DFT results

At the DFT-PBEsol level, orthorhombic CuV2O6 (#60) shows a density of 4.95 g/cm^3, a decomposition energy (negative if stable) of 25 meV/atom and a density of states at the Fermi energy of 0.13 per eV per atom.

According to r²SCAN+rVV10, tetragonal Y5Bi4Te5 (#139) has a rigidity modulus of 32 GPa and a modulus of elasticity in tension of 81 GPa.

Experimentally, LiNiO2 (rhombohedral CsCl2I type, R-3m) has a density of 4.81 g/cm³. According to r²SCAN+U, LiNiO2 (C2/m) has a density of 4.85 g/cm^3 and a decomposition energy (negative if stable) of 7 meV/atom.

At the HSE06 with spin-orbit coupling where it matters, at 300 K level, orthorhombic Mg2TiS4 (#65) shows an n-type DOS effective mass md* at the HSE06 level of 0.96 m_0.

In the lab, NaSb (monoclinic, P21/c) shows a density of 4.03 g/cm³ (calculated from crystal structure). According to DFT (r2SCAN), orthorhombic NaSb (#62) has a density of 4.12 g/cm^3, a decomposition energy (negative if stable) of 50 meV/atom, a cohesive energy Ec of 2.22 eV/atom and a density of states at the Fermi energy of 0.27 per eV per atom.

According to perturbation theory (r²SCAN), orthorhombic Cu2TiTe3 (#59) (temperature: 600, bands: hse06, carriers: holes, doping: 19) has a high-frequency dielectric constant used as input to AMSET of 11.7.

According to r²SCAN+U, orthorhombic K2CuO2 (#71) (temperature: 300) (remark: without scattering by spins) has a lattice thermal conductivity along the most conductive direction at 300 K (BTE, r2SCAN+U) of 9.90 W m⁻¹ K⁻¹, an average κL at 300 K without isotope scattering (r2SCAN+U, phonon BTE) of 5.02 W m⁻¹ K⁻¹, a κL along a at 300 K (BTE, r2SCAN+U) of 1.78 W m⁻¹ K⁻¹, a lattice thermal conductivity along the b axis at 300 K (BTE, r2SCAN+U) of 3.30 W m⁻¹ K⁻¹ and a c-axis lattice thermal conductivity at 300 K from the Boltzmann transport equation with r2SCAN+U of 9.90 W m⁻¹ K⁻¹.

At the DFT (r2SCAN) level, monoclinic Be2Sn2AsP3 (#5) shows a LTC in the direction of easiest heat flow at 300 K from the phonon Boltzmann equation at the r2SCAN level of 29.60 W m⁻¹ K⁻¹.

At the DFT (r2SCAN) level, tetragonal BC2P (100) (#122) shows a surface energy σ of 2.99 J m⁻².

According to r²SCAN+rVV10, orthorhombic Li3PSe4 (110) (#31) has a valence band maximum below the vacuum level of 5.77 eV.

According to DFT (r2SCAN), monoclinic LiVO3 (#9) (remark: without LO-TO splitting) has a top zone-centre optical mode of 1008 cm^-1.

At the DFT (r2SCAN) level, the (0001) surface of LiCuSb (P-6m2) (another cut) shows a surface energy σ of 0.48 J m⁻².

According to DFT (r2SCAN), orthorhombic Li2NiOsIr4 (#25) has a computed band-gap energy of 0.00 eV.

At the DFT (r2SCAN) level, cubic K6NpB48 (#221) (remark: the magnetic order is undecided) shows a highest magnetic moment on any atom of 3.59 μB, a saturation magnetization of 0.07 T and an absolute value of the spin polarization at EF of 15 %.

According to DD-r²SCANH with spin-orbit coupling, rhombohedral YGa(BO3)2 (#148) has a computed band-gap energy of 8.70 eV.

At the hybrid DFT (HSE06) level, monoclinic CuGa2F7 (#15) shows a computed band-gap energy of 2.83 eV.

According to r²SCAN+rVV10, triclinic Rb9In4As7 (#2) (temperature: 400) has a LTC in the direction of easiest heat flow at 400 K from the phonon Boltzmann equation at the r2SCAN level of 0.35 W m⁻¹ K⁻¹, an isotropic average of the lattice thermal conductivity tensor at 400 K without isotopic disorder (phonon Boltzmann equation, r2SCAN meta-GGA) of 0.32 W m⁻¹ K⁻¹, a four-phonon contribution to the total scattering rate of heat-carrying phonons at 400 K (BTE, r2SCAN) of 17.1 %, a Λ at κ_cum/κL = 0.5 (r2SCAN phonon BTE, 400 K) of 9.5 nm, an a-axis lattice thermal conductivity at 400 K (r2SCAN, phonon BTE) of 0.34 W m⁻¹ K⁻¹ and a κ_lat,b (400 K, BTE, r2SCAN) of 0.30 W m⁻¹ K⁻¹.

According to DFT-PBEsol, tetragonal Y2BC2 (211) (#139) has a work function φ of 2.68 eV.

At the hybrid DFT (HSE06) level, orthorhombic Tl2Pd3Te4 (#70) shows a net magnetic moment μ of 0.00 μB/atom.

According to DFT (r2SCAN), orthorhombic NaPbBiTe3 (#44) has a net magnetic moment μ of 0.00 μB/atom.

At the DFT (r2SCAN) level, tetragonal Cu2Be7SnTe10 (#113) (temperature: 300) shows a κL,c(300 K) from DFT (r2SCAN) + phonon BTE of 4.97 W m⁻¹ K⁻¹.

At the DFT (r2SCAN) level, tetragonal ZnAl2SnSb4 (#111) shows a volume of 30.5 Å³/atom.

At the DFT (r2SCAN) level, orthorhombic ZnPt2O5 (#31) (temperature: 300) shows a LTC in the direction of easiest heat flow at 300 K from the phonon Boltzmann equation at the r2SCAN level of 53.13 W m⁻¹ K⁻¹, an isotropic average of the lattice thermal conductivity tensor at 300 K without isotopic disorder (phonon Boltzmann equation, r2SCAN meta-GGA) of 28.51 W m⁻¹ K⁻¹, a four-phonon contribution to the total scattering rate of heat-carrying phonons at 300 K (BTE, r2SCAN) of 7.7 %, a Λ at κ_cum/κL = 0.5 (r2SCAN phonon BTE, 300 K) of 102.4 nm, an a-axis lattice thermal conductivity at 300 K (r2SCAN, phonon BTE) of 53.13 W m⁻¹ K⁻¹ and a κ_lat,b (300 K, BTE, r2SCAN) of 11.71 W m⁻¹ K⁻¹.

According to r²SCAN+rVV10, ZnSb2 (I-42d) has a density of 5.25 g/cm^3, a decomposition energy (negative if stable) of 84 meV/atom and a cohesive energy Ec of 2.40 eV/atom.